DFT results

Crystal; Space group; System; Functional; Remark; Result
Cs2SnBr3ClI2; Fmm2; -; r²SCAN; doubtful; reciprocal of the direction-averaged inverse hole effective mass 1.014 mₑ
CoCsF3 (11-20); P63/mmc; 9.3 Å film; HSE; -; magnetic moment per atom 0.6 Bohr magnetons per atom
squaric acid (C2HO2); -; N substituting for O (NO) (site 4 of 4), 1 in 16; r2SCAN+D3(BJ); -; "net μ_spin per cell 1 Bohr magnetons; maximum local spin moment 0.315 Bohr magnetons"
Fe2BaH6 (10-11); P6/mmm; 12.3 Å film; r²SCAN; -; magnetic moment per atom 0.6 Bohr magnetons per atom
Pd4MgSb; C2/m; -; GGA-PBEsol; -; "lattice constant a 4.591 Å; unit cell dimension b 9.049 Å; unit-cell edge length c 4.619 Å"
SnPt2Sr5; I4/mcm; Ca substituting for Sr (CaSr) (3-fold site), 10% Ca; HSE12; -; near-Fermi-level density of states (DOS, window half-width ≈ 0.4 eV) 0.432 states/eV per atom
L12 TaRh3; Pm-3m; (111) surface, 8.9 Å film; optPBE-vdW; doubtful: it includes the strain energy of another functional's geometry; specific surface energy 2.5 J/m^2
K6H4ClF; C2/m; -; SevenNet-0 (machine-learned potential); -; "S-wave velocity of the polycrystalline material 2.413 km s⁻¹; θD from elastic constants 275.2 K"
Zn5Hf4Sc (110); P4/mmm; 9.2 Å film; r2SCAN+SOC; doubtful: it includes the strain energy of another functional's geometry; specific surface energy 1.8 J/m^2
Al12Ru; Im-3; -; HSE; doubtful: it includes the strain energy of another functional's geometry; formation energy -0.2 eV/atom
Fe4La3CaO12; Pm; -; HSE; -; "near-Fermi-level density of states (DOS, window half-width ≈ 0.4 eV) 0.098 states/eV per atom; spin polarisation near the Fermi level 100 %; maximum local spin moment 4.047 Bohr magnetons"
V5Si; Cmmm; -; OFR2; -; calculated electronic band gap 0.0 eV
NiFeMn2; Cm; -; HSE; -; near-Fermi-level density of states (DOS, window half-width ≈ 0.4 eV) 0.800 states/eV per atom
CoYSi (100); P4/nmm; 5.9 Å film; HSE; -; near-Fermi-level density of states (DOS, window half-width ≈ 0.2 eV) 0.491 states/eV per atom
LiRbBr2; Immm; -; DFT-LDA; -; average electron effective mass 0.35 mₑ
BiInMnZr6; P-6; -; GGA-PBEsol; -; formation energy -0.3 eV/atom
NiCoFe (001); Pnma; 3.7 Å film; r²SCAN; -; calculated electronic band gap 0.0 eV
Bi3Mn2 (10-11); R-3c; 8.5 Å film; HSE; doubtful: it includes the strain energy of another functional's geometry; specific surface energy 0.4 J/m^2
Cu14Au19Pt2; R-3; far pair; DFT-LDA; doubtful: it includes the strain energy of another functional's geometry; pair association energy (negative favors association) 0.240 eV
Ca2MgPt4Al3; P-4m2; neutral Pt vacancy (site 3 of 3), 40-atom cell, from the pure elements; rev-vdW-DF2; doubtful: it includes the strain energy of another functional's geometry; energy of formation 2.6 eV
Ca4H3F5; Pm; -; N12; -; mixing enthalpy with respect to Pnma CaF2 and Pnma CaH2 27.15 meV per atom
Si11C; P3m1; B substituting for C, 1 in 4; GGA-PBEsol; -; substitution energy -1.1 eV
MoTa5 (100); C2/m; 14.7 Å film; r²SCAN; -; specific surface energy 2.7 J/m^2
Ir2RuZr; P4/mmm; -; GGA-PBEsol; -; near-Fermi-level density of states (DOS, window half-width ≈ 0.4 eV) 0.954 states/eV per atom
InTi4GeN2; P-6m2; C substituting for N (CN), 1 in 8; r²SCAN; -; near-Fermi-level density of states (DOS, window half-width ≈ 0.4 eV) 0.507 states/eV per atom
NbSe4 (100); P4/mcc; 11.8 Å film; HSE; -; calculated electronic band gap 0.0 eV
In8PAs3Sb4; Pm; neutral missing In atom (VIn) (site 5 of 8), 32-atom cell; GGA-PBEsol; -; calculated E_LUMO − E_HOMO 0.000 eV
Pt2CoFe9; P4/mmm; Al substituting for Fe (AlFe) (site 1 of 4), 1 in 18; r²SCAN; -; "near-Fermi-level density of states (DOS, window half-width ≈ 0.4 eV) 0.538 states/eV per atom; spin polarisation near the Fermi level -48.62 %; net μ_spin per cell 53.52 Bohr magnetons; maximum local spin moment 3.087 Bohr magnetons"
Nb8As3P5; Pmm2; -; r2SCAN+SOC; -; near-Fermi-level density of states (DOS, window half-width ≈ 0.4 eV) 0.251 states/eV per atom
ZrV3Mo2N6; P3m1; -; vdW-DF-C09; doubtful: it includes the strain energy of another functional's geometry; formation energy -1.3 eV/atom
BaNi3P2; C2/m; (100) surface, 13.2 Å film; r2SCAN+rVV10; -; specific surface energy 1.4 J/m^2
AgCuIn2Se4; I-42m; -; r²SCAN; -; formation energy -0.5 eV/atom